{"compound": "•N≡Ga3 center near the interface of Al2SiO5 on GaN(0001)", "system": "1.1 Å into the GaN from interface 2, the N face, (000-1), of GaN against Al2SiO5, total charge +1, reaction: among the atoms of N-H + H on an anion, a step that breaks N-H, Al-O, O-H, O-Al, Al-O and Al-O and forms N-H, Al-O, O-Al, Al-O, O-Al and O-H", "method": "r²SCAN", "remark": "one path at one site in one model; an end point may not be fully relaxed; not checked against measurements", "energy of the final state relative to the neutral dangling bond alone, H2 in the gas and a hole at the valence edge of GaN [eV]": -4.57}
{"compound": "an N dangling bond (backed by three Ga) near the interface of Si3N4 on the polar faces of GaN", "system": "1.0 Å into the GaN from interface 2, the N face, (000-1), of GaN against Si3N4, total charge +1, reaction: N-H + H on an anion → bare N + H2", "method": "HISS", "remark": "one path at one site in one model; the bonds that change differ from those named; the end was held apart, and is no minimum; the H2 is bound to the site; a lower spin state wasn't relaxed; not checked against measurements", "energy of the final state relative to the neutral dangling bond alone, H2 in the gas and a hole at the valence edge of GaN [eV]": -0.78}